HSE06 run on SrCdInSbO₆ [No. 146] finished: calculated band gap E_g = 3.09 eV
HSE06 run on β-SeO₂ finished: calculated band gap E_g = 5.20 eV
r2SCAN run on Sr3Pb2Ti6SnO18 [P3m1] finished: calculated band gap E_g = 1.91 eV
HSE06 run on Cs₆Ta₅ReOCl₄F₃₀ [No. 1] finished: calculated band gap E_g = 2.90 eV
r2SCAN+U run on MnPdPt2O6 [P2/m] finished: calculated band gap E_g = 0.00 eV
HSE06 run on ZnSnSb2 [I-42d] finished: calculated band gap E_g = 0.58 eV; vs observed: band gap = 0.4 eV (chalcopyrite)
r2SCAN+rVV10 run on Li₂GeS₃ [No. 44] finished: calculated band gap E_g = 1.64 eV
HSE06 run on Na₂Pt₃Sb₂O₁₂ [No. 2] finished: calculated band gap E_g = 2.12 eV